Task: estimate the PBEsol+U result for orthorhombic YTiO3.
Answer: strongest infrared line 425 cm-1, strongest infrared line's intensity 802 km/mol, total infrared intensity 4866 km/mol and highest polar longitudinal frequency 684 cm-1

Q: What does r²SCAN+rVV10 and r²SCAN give for InGeAsS (space group P3m1, #156)?
A: The strongest infrared line is 260 cm-1, the strongest infrared line's intensity is 589 km/mol, the total infrared intensity is 686 km/mol and the highest polar longitudinal frequency is 301 cm-1.

Q: What does r²SCAN and PBEsol+U give for wurtz-stannite Ag2MnSnS4?
A: The strongest infrared line is 323 cm-1, the strongest infrared line's intensity is 318 km/mol, the total infrared intensity is 1815 km/mol and the highest polar longitudinal frequency is 360 cm-1.

Q: What does DFT-r2SCAN give for CuGaTeS (space group Cc)?
A: The strongest infrared line is 320 cm-1, the strongest infrared line's intensity is 285 km/mol, the total infrared intensity is 877 km/mol and the highest polar longitudinal frequency is 346 cm-1.

Task: estimate the r²SCAN and HSE06 result for AgCu2F5 (space group Cmcm).
Answer: strongest infrared line 514 cm-1, strongest infrared line's intensity 471 km/mol, total infrared intensity 1630 km/mol and highest polar longitudinal frequency 599 cm-1

Task: estimate the DFT-r2SCAN result for CuScAs2O7 (space group C2, #5).
Answer: strongest infrared line 792 cm-1, strongest infrared line's intensity 1513 km/mol, total infrared intensity 8379 km/mol and highest polar longitudinal frequency 987 cm-1

Q: What does r²SCAN+U and HSE06 give for Ti3NbO8 (space group C2/m, #12)?
A: The strongest infrared line is 126 cm-1, the strongest infrared line's intensity is 3651 km/mol, the total infrared intensity is 25391 km/mol and the highest polar longitudinal frequency is 824 cm-1.

Q: What does r²SCAN+rVV10 and r²SCAN give for Cd3Te2S (space group P3m1, #156)?
A: The strongest infrared line is 193 cm-1, the strongest infrared line's intensity is 421 km/mol, the total infrared intensity is 1180 km/mol and the highest polar longitudinal frequency is 284 cm-1.

Q: What does r²SCAN+U and HSE06 give for MnTaWO6 (space group P42nm)?
A: The strongest infrared line is 517 cm-1, the strongest infrared line's intensity is 4388 km/mol, the total infrared intensity is 14036 km/mol and the highest polar longitudinal frequency is 863 cm-1.

Task: estimate the DFT-r2SCAN result for indium arsenate (space group Cmcm, #63).
Answer: strongest infrared line 725 cm-1, strongest infrared line's intensity 924 km/mol, total infrared intensity 3591 km/mol and highest polar longitudinal frequency 940 cm-1

Task: estimate the r²SCAN+rVV10 and r²SCAN result for N2TeS2 (space group C2/m, #12).
Answer: strongest infrared line 57 cm-1, strongest infrared line's intensity 1303 km/mol, total infrared intensity 3712 km/mol and highest polar longitudinal frequency 308 cm-1

Q: What does r²SCAN+rVV10 and r²SCAN give for CsErZnSe3 (space group Cmcm, #63)?
A: The strongest infrared line is 129 cm-1, the strongest infrared line's intensity is 316 km/mol, the total infrared intensity is 956 km/mol and the highest polar longitudinal frequency is 247 cm-1.

Task: estimate the r²SCAN+rVV10 and r²SCAN result for AgGaTeSe (space group Cc, #9).
Answer: strongest infrared line 235 cm-1, strongest infrared line's intensity 167 km/mol, total infrared intensity 604 km/mol and highest polar longitudinal frequency 255 cm-1

Q: What does DFT-r2SCAN give for orthorhombic barium disilicide?
A: The strongest infrared line is 117 cm-1, the strongest infrared line's intensity is 120 km/mol, the total infrared intensity is 587 km/mol and the highest polar longitudinal frequency is 506 cm-1.

Q: What does r²SCAN+U and HSE06 give for PbFe3(PO4)(SO4)(OH)6 (space group R3m)?
A: The strongest infrared line is 3239 cm-1, the strongest infrared line's intensity is 4752 km/mol, the total infrared intensity is 26557 km/mol and the highest polar longitudinal frequency is 3548 cm-1.

Task: estimate the DFT-r2SCAN result for MgGa2SnN4 (space group I-42m, #121).
Answer: strongest infrared line 521 cm-1, strongest infrared line's intensity 4349 km/mol, total infrared intensity 7186 km/mol and highest polar longitudinal frequency 720 cm-1